Calculated properties

At the RPBE level, rhombohedral Ca2Fe9Al8(0001) in R-3m, No. 166 (remark: on the Al side of (0001), next to Ca and Fe) shows a RPBE energy barrier for N2 dissociation from the molecularly adsorbed state of 0.69 eV and a RPBE energy of N2 fragments coadsorbed on neighboring sites of -1.96 eV.
According to r2SCAN+rVV10, trigonal Mg2CdN2 in P-3m1, No. 164 has an E_f of -0.44 eV per atom.
According to r²SCAN, orthorhombic Cm3TaO7 in Ama2, No. 40 has a shear modulus of 74 GPa and a modulus of elasticity in tension of 187 GPa.
At the r2SCAN+rVV10 level, monoclinic MnHg8P14S in Cm, No. 8 shows a ρ of 6.79 g cm⁻³, a ΔE vs. competing phases of 135 meV/atom, an E_coh of 2.55 eV per atom and a density of states at the Fermi energy of 0.08 per eV per atom.
According to r²SCAN, monoclinic ScAlO3 in C2/m, No. 12 has a self-trapping energy of the electron polaron of 0.38 eV, a depth of the electron polaron state below the conduction band minimum of 1.43 eV and an energy level below the CBM of an electron self-trapped on Sc of 1.43 eV.
At the r²SCAN level, rhombohedral NdCuO3 in R-3c, No. 167 shows a ρ of 7.61 g cm⁻³ and a ΔE vs. competing phases of -3 meV/atom.
According to GGA-PBEsol, orthorhombic CsBa16O16 in Cmmm, No. 65 has a ρ of 4.96 g cm⁻³, a ΔE vs. competing phases of 70 meV/atom and a density of states at the Fermi energy of 0.04 per eV per atom.
At the r²SCAN level, monoclinic Gd12Ga4O23 in Pm, No. 6 (remark: the magnetic order is undecided) shows a maximum local magnetic moment of 6.87 Bohr magnetons, a μ_0M_s of 0.59 T and an energy change from FM to the most stable non-FM ordering of -3 meV per magnetic atom.
According to r2SCAN+rVV10, monoclinic PdSeO3 in P21/m, No. 11 has a bulk modulus B_0 of 30 GPa.
According to r²SCAN, v_O^0 in monoclinic Hf2O(AsO4)2 in C2/m, No. 12 has a ΔM_tot per vacancy of 0.00 Bohr magnetons.
At the HSE level, orthorhombic ZnBe2S3 in Cmc21, No. 36 shows a theoretical energy gap of 4.71 eV.
At the r2SCAN+U level, monoclinic Mn31SbO32 in Cm, No. 8 shows an E_f of -1.89 eV per atom.
According to r²SCAN, orthorhombic CsZnScTe3(010) in Cmcm, No. 63 (remark: may be polar) has a surface energy γ of 0.57 J m⁻².
At the r2SCAN+rVV10 level, monoclinic CsAgHg2Si2Te6 in P2/c, No. 13 shows a net magnetization of 0.00 μ_B/atom.
According to r²SCAN, monoclinic Zr5TaC6 in C2/c, No. 15 has an atomic volume of 12.7 A^3/atom.
According to r2SCAN+rVV10, orthorhombic ZrCl4 in P21212, No. 18 has a net magnetization of 0.00 μ_B/atom.
According to HSE, orthorhombic CaMg15O16 in Pmmm, No. 47 has a ρ of 3.58 g cm⁻³ and a ΔE vs. competing phases of 29 meV/atom.
At the r²SCAN level, v_Ni^0 in orthorhombic W2NiRu in Pmmn, No. 59 (nickel-rich environment) shows a defect formation enthalpy ΔH_f of 2.84 eV.
At the r²SCAN level, triclinic TaMo5HTe8 in P-1, No. 2 shows an atomic volume of 24.9 A^3/atom.
At the r2SCAN+rVV10 level, monoclinic CsRbAl2Te4 in C2/c, No. 15 shows an E_f of -0.99 eV per atom.
At the r2SCAN+rVV10 level, orthorhombic KCu2BS3(011) in Pnma, No. 62 shows an E_vac − E_VBM of 4.36 eV.
At the r²SCAN level, triclinic CrZr15O7N17 in P1, No. 1 (remark: the magnetic order is undecided) shows a net magnetization of 0.03 μ_B/atom.
At the HSE level, triclinic Ga24B8N31F in P1, No. 1 shows a net magnetization of 0.00 μ_B/atom.
According to r2SCAN+rVV10, tetragonal AgGaTe2 in I-42d, No. 122 has a ρ of 5.96 g cm⁻³, a ΔE vs. competing phases of -25 meV/atom and an E_coh of 3.10 eV per atom. Experiment gives it a density of 6.05 g/cm³ (chalcopyrite, X-ray) and a cohesive energy of 2.81 eV per atom (heat of atomization).
At the r2SCAN+rVV10 level, the (10-12) surface of SrCuSb in P63/mmc shows an electron work function of 3.37 eV.
At the r²SCAN level, a (11-21)-oriented surface of trigonal ZnH(OH) in P3m1, No. 156 shows a surface energy γ of 0.32 J m⁻².
At the r²SCAN level, orthorhombic SrBeF4 in Pnma, No. 62 shows a ρ of 3.94 g cm⁻³, a ΔE vs. competing phases of 12 meV/atom and an E_coh of 5.41 eV per atom.
According to r²SCAN, hexagonal ThRuAlH2 in P63/mmc, No. 194 has a bulk modulus B_0 of 119 GPa.
According to r²SCAN, monoclinic ordered Hf1.5Zr0.5N(100) in C2/m, No. 12 has a surface energy γ of 2.31 J m⁻².
At the r2SCAN+rVV10 level, orthorhombic AuAlF8(001) in Pccn, No. 56 shows an electron affinity χ from a semilocal functional of 8.06 eV and an ionization potential (semilocal DFT) of 10.09 eV.
According to r2SCAN+U, monoclinic Hf2TiO6(31-1) in P21/c, No. 14 has a surface energy γ of 1.05 J m⁻².
According to r²SCAN, cubic WGa4(310) in Im-3m, No. 229 has a surface energy γ of 1.61 J m⁻².